First-principles data

| Compound | Case | Theory | Remark | C_Q(¹⁷O) [MHz] |
|---|---|---|---|---|
| amorphous In-Zn oxide (In:Zn = 2:1) | O atom (bonded to 3 In and 1 Zn; 3.87 Å from the defect) at an O vacancy (charge +2; the missing O was bonded to 4 In and 1 Zn; nearest metals Zn at 2.3 Å, In at 2.4 Å, In at 2.4 Å, In at 2.5 Å and In at 2.8 Å) | HSE06 on r2SCAN geometries | such values missed their lab check; a learned potential made the glass; includes a lasting rearrangement of the glass | -1.20 |